Calculated properties

r2SCAN meta-GGA gives RuRhGaSi (No. 216) a Bader volume averaged over Ru sites of 15.7 Å^3, a Bader volume averaged over Rh sites of 15.5 Å^3, a Bader volume averaged over Ga sites of 10.1 Å^3 and a Bader volume averaged over Si sites of 10.7 Å^3.
r2SCAN meta-GGA gives CoNiIr2 (C2/m) a Bader volume averaged over Co sites of 10.1 Å^3, a Bader volume averaged over Ni sites of 10.4 Å^3 and a Bader volume averaged over Ir sites of 15.3 Å^3.